DFT results

Q: What does r2SCAN+U give for PaNpO4 (R-3m)?
A: The magnetic moment per atom is 0.00 μB per atom.

Task: estimate the r2SCAN meta-GGA result for Ti6CrIr5 (Cmmm).
Answer: lightness (L*) 81, colour parameter a* -1, colour coordinate b* 6 and chroma C* 6

Q: What does r2SCAN meta-GGA give for Mg$_3$Hf$_2$TaN$_6$ (C2/m)?
A: The unscreened Drude ħω_p is 3.45 eV, the lowest of the three principal unscreened plasma energies is 2.51 eV, the lowest volume plasmon energy E$_p$ is 1.54 eV, the transparency window width above the plasmon energy is 1.48 eV, the solar absorptance of an opaque sample is 67 % and the VLT (10 nm film) is 91 %.

Q: What does r2SCAN shifted to the HSE06 gap + SOC give for BiI$_2$Cl (C2/m)?
A: The calculated onset energy in excess of the band gap E$_g$ is 0.19 eV, the E$_{onset}$ (direct absorption, α = 10/μm) is 2.42 eV, the α$_{dir}$(589 nm) is 0.00 per μm and the photovoltaic efficiency limit of a 0.5 μm film from direct optical transitions is 17.8 %.